Computed values

| compound | space group | system | functional | remark | volume [Å³/atom] |
|---|---|---|---|---|---|
| Co4Ni2Al3In3 | I4/mmm | - | HSE | doubtful | 14.0 |
| ScGa2AlN4 | P-42m | -2.4% biaxial strain in the (100) plane | PET-OMat-S (machine-learned potential) | - | 11.9 |
| Ca3AlGa2Si2NbO14 | C2 | +0.5% uniaxial strain along [100] | r²SCAN | - | 12.2 |
| AlP | P42/mnm | +1.5% biaxial strain in the (100) plane | r²SCAN | - | 21.7 |